Simulation summary

formula	symmetry	system	observed	functional	result
Ga2InBAs4	R3m	-2.4% (0001) biaxial strain, out-of-plane dimension fixed	-	r2SCAN	density of states within about 0.2 eV of the Fermi level 0.028 states/eV per atom; energy relative to the unstrained cell 14.27 meV/atom; mean in-plane stress, positive in tension -4.591 GPa
GaMnGe	P4/nmm	-3.6% (100) biaxial strain, out-of-plane dimension fixed	unstrained GaMnGe (Cu2Sb type, P4/nmm): ordered moment = 1.66 μB (for Mn, M(I) site)	MS-PBEl	density of states within about 0.2 eV of the Fermi level 0.363 states/eV per atom; spin polarisation near the Fermi level -12.93 %; largest spin moment on one atom 1.970 μB
CuY3Mg3Si2	P-62m	-	-	OFR2	density of states within about 0.2 eV of the Fermi level 0.290 states/eV per atom
Ca2BiSb2	Immm	+2.4% biaxial strain in the (100) plane	-	HSE06	density of states within about 0.2 eV of the Fermi level 0.347 states/eV per atom; energy relative to the unstrained cell 6.678 meV/atom; mean in-plane stress, positive in tension 1.267 GPa
PbCu2S2Se	Imm2	-	-	r2SCAN	density of states within about 0.2 eV of the Fermi level 0.624 states/eV per atom
MoTa2C2Si	I4mm	-	-	HSE06	density of states within about 0.2 eV of the Fermi level 0.379 states/eV per atom
MgSrBa	F-43m	at the lattice parameters of BaSrIn	-	rev-vdW-DF2	density of states within about 0.2 eV of the Fermi level 1.544 states/eV per atom; mean Fermi velocity 2.789 10⁵ m/s
VZrS4	Cm	-	-	HSE06+D3(BJ)	density of states within about 0.2 eV of the Fermi level 0.143 states/eV per atom; spin polarisation near the Fermi level 87.77 %; shear modulus (Hill average) 29.04 GPa; Young's modulus (Hill average) 72.85 GPa; largest spin moment on one atom 1.045 μB; Poisson's ratio (Hill average) 0.254